{"compound": "tetragonal LaNiAsO", "space_group": "P4/nmm, No. 129", "method": "r²SCAN", "total magnetic moment per atom [Bohr magnetons per atom]": 0.00}
{"compound": "trigonal Sr2CaSb2", "space_group": "P-3m1, No. 164", "method": "r²SCAN", "total magnetic moment per atom [Bohr magnetons per atom]": 0.00}
{"compound": "NaBi(IO3)4", "space_group": "Cc", "method": "r²SCAN+rVV10", "total magnetic moment per atom [Bohr magnetons per atom]": 0.00}
{"compound": "Pb3SnSiSe7", "space_group": "P63", "method": "r²SCAN", "total magnetic moment per atom [Bohr magnetons per atom]": 0.00}
{"compound": "beta-strontium uranate", "method": "r²SCAN", "total magnetic moment per atom [Bohr magnetons per atom]": 0.00}
{"compound": "orthorhombic NiSi3P3", "space_group": "Imm2, No. 44", "method": "r²SCAN", "total magnetic moment per atom [Bohr magnetons per atom]": 0.00}
{"compound": "trigonal PbZn17Sn2S17", "space_group": "P3m1, No. 156", "method": "r²SCAN", "total magnetic moment per atom [Bohr magnetons per atom]": 0.00}
{"compound": "YCoSi2", "space_group": "Cmcm", "method": "r²SCAN", "total magnetic moment per atom [Bohr magnetons per atom]": 0.00}